Calculated properties

Task: estimate the r2SCAN+rVV10 with HSE06 band edges result for P-6m2 MoP(10-10) on Pbam Bi2Al4O9(100) (remark: this method failed a lab check: a barrier's change between two metals on one substrate).
Answer: Schottky barrier to the conduction band 2.84 eV and Schottky barrier to the valence band 1.02 eV

Task: estimate the r2SCAN with HSE06 band edges result for Ir2Si on Si(001), with segregated Ga (remark: this method failed its lab check).
Answer: Schottky barrier to the conduction band 0.65 eV and Schottky barrier to the valence band 0.47 eV